First-principles data

When the (0 0 1) surface of Ag$_4$Cu$_3$ (No. 12) (slab thickness = 22.6 Å) is calculated with r2SCAN meta-GGA, the computed band gap is 0.0 eV. When the (0 1 0) surface of InAlS$_2$ (No. 46) (slab thickness = 18.0 Å) is calculated with HSE06 hybrid DFT, the computed band gap is 1.9 eV. When ZrTiSn (P-62m) is calculated with WC, the computed band gap is 0.0 eV. In experiments on bulk CoB (Pnma), the band gap is 0 eV (a metal, no gap). We ran r2SCAN meta-GGA on the (1 1 0) surface of cobalt monoboride (CoB) (No. 141) (slab thickness = 6.2 Å) and found that its computed band gap is 0.0 eV. We ran HISS on the (0 0 1) surface of ScSbO$_4$ (No. 14) (slab thickness = 13.2 Å) and found that its computed band gap is 4.8 eV. When thortveitite-type cobalt pyroarsenate is calculated with HSE06 hybrid DFT, the computed band gap is 3.6 eV. When the (1 0 0) surface of Cd$_3$Zn$_2$S$_3$Se$_2$ (No. 44) (slab thickness = 8.1 Å) is calculated with DFT (PBEsol), the computed band gap is 1.6 eV. We ran HSE06 hybrid DFT on Y7Ni2Se2 (Imm2) and found that its computed band gap is 0.0 eV. In experiments on MgTe (zincblende, F-43m), the band gap is 3.4 eV (direct, low temperature). We ran r2SCAN+D4 on magnesium telluride (MgTe) (No. 166) and found that its computed band gap is 2.5 eV. We ran r2SCAN+rVV10 on the (1 0 0) surface of ZrTi$_3$N$_4$ (No. 139) (slab thickness = 6.5 Å) and found that its computed band gap is 0.0 eV. When the (0 1 0) surface of TiNb$_2$Mo$_3$ (No. 35) (slab thickness = 4.5 Å) is calculated with HSE06 hybrid DFT, the computed band gap is 0.0 eV. When Pb$_2$Ge$_8$SeS$_3$Te$_6$ (No. 8) is calculated with HSE06 hybrid DFT, the computed band gap is 0.8 eV.